Computed values

Formula, Space group, System, Method, Remark, Activation energy of diffusion with equilibrium vacancies [eV], Activation energy of diffusion at a fixed vacancy concentration [eV]
niobium metal (Nb), "Im-3m, #229", "scandium diffusing by the vacancy mechanism, substitutional on the Nb site, paired with V_Nb", RPBE on r2SCAN geometries, the same calculation in r2SCAN missed its lab check on differences between solutes, 2.77, 0.16